When the reaction Et* + H* → C2H6 (ligand's removal by adsorbed hydrogen; following C2H6 → Et* + H*) on clean Pt(111) (1.07 nm² supercell) is calculated with RPBE//r²SCAN+rVV10 (remark: not checked against measurements; its electronic state is in doubt), the reaction energy with products at infinite separation is -0.37 eV, the energy of reaction to the adsorbed products (desorption not included) is -0.12 eV and the product desorption energy is -0.24 eV.
We ran rev-vdW-DF2 on cyclo[C(CH)CHCHCHCH]* → cyclo[C(C)CHCHCHCH]* + H* on Rh(100) (remark: not checked against measurements) and found that its ΔE_r (each adsorbed species calculated separately) is -0.06 eV.
When the reaction SiCl3N(CH3)2* → SiCl2N(CH3)2* + Cl* on Ni/Si-terminated NiSi(010) (axes b < a < c) is calculated with r²SCAN+rVV10//rev-vdW-DF2 (remark: not checked against measurements), the ΔE_r (each adsorbed species calculated separately) is -1.63 eV.
When the reaction La-O + HBr → La-Br + H-O of one molecule with one La-O bond in glassy LaAlO3 (a single bond of length 2.79 Å selected for low TS energy, target La bound to 6 O, departing O bound to 4 La at 87°, 127° and 130° from the bond) is calculated with r²SCAN+rVV10 (remark: this method missed its lab check on reaction energies; a learned potential made the glass; other bonds change too; the search is unsure in glasses with a metal; the molecule falls apart with no barrier; the attacked bond doesn't fully break), the energy of the product minus that of the free molecule plus the empty glass is -1.04 eV.
We ran r²SCAN+rVV10//rev-vdW-DF2 on the formation of CH3* and SiH3* from SiH3CH3* on the Co/Si-terminated (100) facet of CoSi already carrying 13.7 Si adatoms per nm² (supercell area of 1.17 nm²) (remark: not checked against measurements; the slab's lower magnetic state isn't used) and found that its ΔE_r (each adsorbed species calculated separately) is -1.15 eV.
When the reaction SiBr3Cl* → SiBr3* + Cl* on Si-terminated hexagonal MoSi2(10-11) is calculated with rev-vdW-DF2 (remark: not checked against measurements; the surface itself rearranges), the ΔE_r (each adsorbed species calculated separately) is -0.95 eV.
We ran rev-vdW-DF2 on the reaction CH3CH2OH* + Cl* → CH3CH2O* + HCl* on Ru(0001) precovered with 5.9 Cl per nm² (1.02 nm² cell) (remark: not checked against measurements) and found that its ΔE_r (each adsorbed species calculated separately) is 1.01 eV.
We ran rev-vdW-DF2 on the reaction Si2H6* → SiH3SiH2* + H* on Si-terminated IrSi(011) (axes b < a < c) precovered with 4.4 PF3 per nm² (supercell area of 1.57 nm²) (remark: not checked against measurements; the surface itself rearranges; a bond is so stretched that an adsorbate may be little more than its pieces) and found that its ΔE_r (each adsorbed species calculated separately) is -0.59 eV.
When SiH3CH3(a) → CH3(a) + SiH3(a) on Si-terminated CoSi2(111) with 1.8 adsorbed PF3 per nm² (supercell area of 1.12 nm²) is calculated with optB88-vdW//rev-vdW-DF2 (remark: not checked against measurements), the ΔE_r (each adsorbed species calculated separately) is -0.47 eV.
We ran optB88-vdW//rev-vdW-DF2 on the reaction CH2CH* → C2H2* + H* on Al-terminated Ni2Al3(10-11) (remark: not checked against measurements) and found that its ΔE_r (each adsorbed species calculated separately) is -0.43 eV.
When the Langmuir–Hinshelwood step SiH4* + F* → SiH3* + HF* on Si-terminated ZrSi2(021) (axes c < a < b) is calculated with r²SCAN+rVV10//rev-vdW-DF2 (remark: not checked against measurements), the ΔE_r (each adsorbed species calculated separately) is 0.23 eV.
When the reaction Ir(EtCp)(cod)* + O* → Ir(cod)* + cyclo[C(CH2CH3)(O)CHCHCHCH]* on Ir(100) (cod: 1,5-cyclooctadiene) is calculated with rev-vdW-DF2 (remark: this method puts whole depositions too far uphill), the ΔE_r (each adsorbed species calculated separately) is -3.28 eV.
When the H-transfer step from adsorbed BHBr2 to the Mo(111) surface, BHBr2* → BBr2* + H* is calculated with RPBE//rev-vdW-DF2 (remark: not checked against measurements), the ΔE_r (each adsorbed species calculated separately) is 0.37 eV.
When the reaction AlCpCl* → Al(Cp)* + Cl* on Al/Cu-terminated η2-CuAl(001) (axes b < c < a) is calculated with optB88-vdW//rev-vdW-DF2 (remark: this method puts whole depositions too far uphill), the ΔE_r (each adsorbed species calculated separately) is 0.02 eV.
When the reaction As-Se + HCl → As-Cl + H-Se of one molecule with one As-Se bond in glassy As2Se3 (arithmetic mean across 3 typical bonds) is calculated with PBE0-D3(BJ) on r²SCAN+rVV10 geometries (remark: the same calculation in r2SCAN+rVV10 missed its lab check on reaction energies; a learned potential made the glass; many such bonds gave no path; at some sites it includes a lasting rearrangement of the glass), the energy of the product minus that of the free molecule plus the empty glass is 0.21 eV.
When the formation of CH2CCHCC* and H* from adsorbed CH2CCHCCH on (010)-oriented ScSi with Sc/Si surface termination (Miller indices for c < a < b) is calculated with RPBE//rev-vdW-DF2 (remark: not checked against measurements), the ΔE_r (each adsorbed species calculated separately) is 0.42 eV.
When the reaction O-H* + O-TiBr3* → (O)2TiBr2* + HBr (later ligand exchange; following O-H* + TiBr4 → O-TiBr3* + HBr; the grafted Ti is bonded to one O and one OH of the surface) on OH-terminated anatase TiO2(001) with 4.7 terminal OH groups per nm² (1.28 nm² supercell) is calculated with ωB97M-V//r²SCAN+rVV10 (remark: not checked against measurements), the reaction energy with products at infinite separation is 0.37 eV, the energy of reaction to the adsorbed products (desorption not included) is 0.09 eV and the product desorption energy is 0.29 eV.
When the reaction Na-O + NH3 → Na-NH2 + H-O of one molecule with one Na-O bond in glassy Na2Si2O5 (lowest of all such bonds tested) is calculated with r²SCAN on r²SCAN+rVV10 geometries (remark: the same calculation in r2SCAN+rVV10 missed its lab check on reaction energies; a learned potential made the glass; the search is unsure in glasses with a metal; includes a lasting rearrangement of the glass), the energy of the product minus that of the free molecule plus the empty glass is 0.38 eV.
We ran rev-vdW-DF2//r²SCAN+rVV10 on the etch step (*Ge)2GeF2 + F(g) → (*Ge)GeF3 + *Ge• (F• breaking the Ge-Ge back bond; once the site has reacted with 1 F2) on Ge(100)-(2×1), with one F on each dimer atom (1.28 nm² cell) (remark: not checked against measurements; its electronic state is in doubt) and found that its reaction energy from the separated reactants to the product is -3.38 eV.
We ran r²SCAN on r²SCAN+rVV10 geometries on the reaction Ge-O + HBr → Ge-Br + H-O of one molecule with one Ge-O bond in amorphous GeO2 (at one 1.75 Å bond picked as typical, with the attacked Ge bonded to 4 O, and the leaving O to 2 Ge at an angle of 135° to the bond) (remark: the same calculation in r2SCAN+rVV10 missed its lab check on reaction energies; a learned potential made the glass; the attacked bond doesn't fully break) and found that its energy of the product minus that of the free molecule plus the empty glass is 0.53 eV.
We ran RPBE//r²SCAN+rVV10 on the etch step (*GeH)(*Si)2Si(OH) + HF(g) + H2O(g) → (*GeH)(*Si)SiF(OH) + *SiH + H2O(g) (HF breaking the Si-Si back bond, with H2O as the proton's relay) on (100)-oriented Si0.5Ge0.5 with every surface dimer passivated as Si–OH and Ge–H, on alternate sides of the dimer row (scission of the 2.35 Å bond at the Si center initially coordinated by one O (1.66 Å), two Si (2.35, 2.36 Å) and one Ge (2.47 Å), 1.22 nm² cell) (remark: not checked against measurements; one random arrangement of the alloy; other bonds change too) and found that its ΔE_rxn with reactants and products at infinite separation is -0.19 eV and its ΔE (separated reactants → adsorbed products) is -0.17 eV.
We ran rev-vdW-DF2 on the reaction NiCp(NO)* + O* → Ni(NO)* + cyclo[CH(O)CHCHCHCH]* on Ni(111) (remark: this method puts whole depositions too far uphill; a ligand is bound by another atom than usual) and found that its ΔE_r (each adsorbed species calculated separately) is 0.96 eV.
We ran rev-vdW-DF2 on the surface dissociation step SiClF3* + * → SiF3* + Cl* on Si/Ti-terminated Ti5Si3(0001) (remark: not checked against measurements; the program warned about an electronic state) and found that its ΔE_r (each adsorbed species calculated separately) is -1.83 eV.
We ran r²SCAN+rVV10 on the reaction NH2N(CH3)2(g) → NH2* + N(CH3)2* (dissociative adsorption) at the two atoms of one dimer (bare As and bare As) on adsorbate-free c(4×4)β GaAs(001) (at the center dimer of a dimer block, 1.28 nm² supercell) (remark: not checked against measurements; other bonds change too) and found that its reaction energy relative to the separated reactants is -0.13 eV.
When the reaction Ti(NH2)CpCl3* → Ti(HCl)Cp(NH)Cl2* on N/Ti-terminated TiN(100) is calculated with optB88-vdW//rev-vdW-DF2 (remark: this method puts whole depositions too far uphill; a bond is so stretched that an adsorbate may be little more than its pieces), the ΔE_r (each adsorbed species calculated separately) is 1.76 eV.
We ran rev-vdW-DF2 on the reaction SiH3CH3* → CH3* + SiH3* on Ni-terminated δ-Ni2Si(100) (axes b < a < c) precovered with 7.6 CH3 per nm² (supercell area of 1.05 nm²) (remark: not checked against measurements; the layer rearranges into a higher form than its reference, and a lower one may exist; the search may have missed a lower arrangement of the layer) and found that its ΔE_r (each adsorbed species calculated separately) is 1.31 eV.
When the reaction Ru(acac)(CO)* → Ru(CO)* + acac* on Al/Ru-terminated RuAl(110) (acac: acetylacetonate) is calculated with r²SCAN+rVV10//rev-vdW-DF2 (remark: this method puts whole depositions too far uphill; the slab's lower magnetic state isn't used), the ΔE_r (each adsorbed species calculated separately) is 0.42 eV.
When the reaction Ti-O + HF → Ti-F + H-O of one molecule with one Ti-O bond in amorphous SrTiO3 (at one 1.8 Å bond picked as typical, with the attacked Ti bonded to 4 O, and the leaving O to 1 Ti and 3 Sr at angles of 109°, 114° and 124° to the bond) is calculated with PBE0-D3(BJ) on r²SCAN+rVV10 geometries (remark: the same calculation in r2SCAN+rVV10 missed its lab check on reaction energies; a learned potential made the glass; other bonds change too; the search is unsure in glasses with a metal; the molecule falls apart with no barrier; the attacked bond doesn't fully break), the energy of the product minus that of the free molecule plus the empty glass is -0.86 eV.
We ran r²SCAN on r²SCAN+rVV10 geometries on the reaction Si-O + HCl → Si-Cl + H-O of one molecule with one Si-O bond in glassy HfSiO4 (for a representative 1.65 Å bond between the Si under attack (bound to 4 O) and the leaving-group O (bound to 1 Si and 2 Hf, at 95° and 127° to the bond)) (remark: the same calculation in r2SCAN+rVV10 missed its lab check on reaction energies; a learned potential made the glass; other bonds change too; the search is unsure in glasses with a metal; the molecule splits at another bond first) and found that its energy of the product minus that of the free molecule plus the empty glass is 1.40 eV.
When the reaction PH2C(CH3)3(g) → PHC(CH3)3* + H* (dissociative adsorption) at the two atoms of one dimer (bare As and bare As) on clean AlAs(001) with a c(4×4)β surface reconstruction (the block's centre dimer, cell area 1.28 nm²) is calculated with rev-vdW-DF2//r²SCAN+rVV10 (remark: not checked against measurements; other bonds change too), the reaction energy relative to the separated reactants is 0.89 eV.
We ran r²SCAN+rVV10 on the etch step *ZnBr + *O + HBr(g) → *ZnBr-Br + *O-H, where Br is shared with Zn (HBr splitting its H-Br bond; once the site has reacted with 1 HBr) on wurtzite-phase ZnO (10-10) surface without adsorbates (cell area 1.34 nm²) (remark: not checked against measurements) and found that its reaction energy from separated reactants to product is -2.22 eV.
We ran PBE0-D3(BJ) on r²SCAN+rVV10 geometries on the reaction Si-Si + H2 → Si-H + H-Si of one molecule with one Si-Si bond in silicon-rich hydrogenated amorphous silicon nitride (SiN:H) with 13% H (modelled as Si52N56H16) (at one 2.43 Å bond picked as typical, with the attacked Si bonded to 1 H, 2 N and 1 Si, and the leaving Si to 3 N and 1 Si at angles of 91°, 98° and 145° to the bond) (remark: the same calculation in r2SCAN+rVV10 missed its lab check on reaction energies; the glass is a bond-switching model) and found that its energy of the product minus that of the free molecule plus the empty glass is -0.21 eV.